Simulation summary

Formula	Space group	Case	Theory	Remark	Specific surface energy [J/m^2]
MnP-type FeAs	Pnma	(001) surface, 8.9 Å film	HSE06	not the ground state; doubtful: it includes the strain energy of another functional's geometry	0.46